## cubic CaF2 (space group No. 225), CaF2 prototype, tensile axis ∥ [111], all other σ_ij = 0
r2SCAN meta-GGA results
true tensile stress (at 1% tensile strain): 0.90 GPa
true tensile stress (at 2.5% tensile strain): 2.15 GPa
true tensile stress (at 5% tensile strain): 3.92 GPa
true tensile stress (at 7.5% tensile strain): 5.20 GPa
true tensile stress (at 10% tensile strain): 6.12 GPa

## orthorhombic TiSi2 (space group No. 70), C54 phase, lattice parameters b < a < c, loaded normal to the (100) planes, cell laterally clamped
DFT (PBEsol) results
true tensile stress (at 1.2% tensile strain): 3.86 GPa
true tensile stress (at 3% tensile strain): 8.96 GPa
true tensile stress (at 6% tensile strain): 15.6 GPa
true tensile stress (at 9% tensile strain): 20.5 GPa
true tensile stress (at 12% tensile strain): 23.7 GPa
true tensile stress (at 13.7% tensile strain): 24.3 GPa